Within r2SCAN, MnZn3 in P63/mmc is found to have a largest atomic moment of 3.75 μB, a magnetisation of 0.76 T, a size of the spin polarisation at Fermi level of 33 % and a lead of parallel spins over the best other order of 24 meV per magnetic atom. Measurements on MnZn3 (α) find an ordered moment of 2.5 μB (for Mn, neutron diffraction).
CmVO4 in P21/c was studied in r2SCAN, where its largest atomic moment equals 6.50 μB, its magnetisation equals 0.00 T and its lead of parallel spins over the best other order equals -2 meV per magnetic atom.
Within r²SCAN+U, Ni$_{2}$NaKO$_{4}$ in P1, triclinic is found to have a largest atomic moment of 0.92 μB, a magnetisation of 0.00 T and a lead of parallel spins over the best other order of -18 meV per magnetic atom.
Within r2SCAN, MnCaF$_{4}$ in I4$_{1}$/a, tetragonal is found to have a largest atomic moment of 4.18 μB, a magnetisation of 0.00 T and a lead of parallel spins over the best other order of -3 meV per magnetic atom.
Within r2SCAN, NbTiO$_{4}$ in P2$_{1}$2$_{1}$2, orthorhombic is found to have a largest atomic moment of 0.32 μB, a magnetisation of 0.18 T, a size of the spin polarisation at Fermi level of 100 % and a lead of parallel spins over the best other order of 22 meV per magnetic atom.
Pr4Cu4O11 in P2/m was studied in r²SCAN+U (remark: 4f moments left out), where its largest atomic moment equals 0.82 μB, its magnetisation equals 0.00 T and its lead of parallel spins over the best other order equals -152.8 meV per magnetic atom.
CuHoO$_{3}$ in Pnma, orthorhombic was studied in r²SCAN+U (remark: 4f moments left out), where its largest atomic moment equals 0.85 μB and its magnetisation equals 0.00 T.
Within r²SCAN+U, Ni$_{8}$Mg$_{9}$O$_{18}$ in P321, trigonal (remark: the magnetic order is undecided) is found to have a largest atomic moment of 1.68 μB, a magnetisation of 0.00 T and a lead of parallel spins over the best other order of -34 meV per magnetic atom.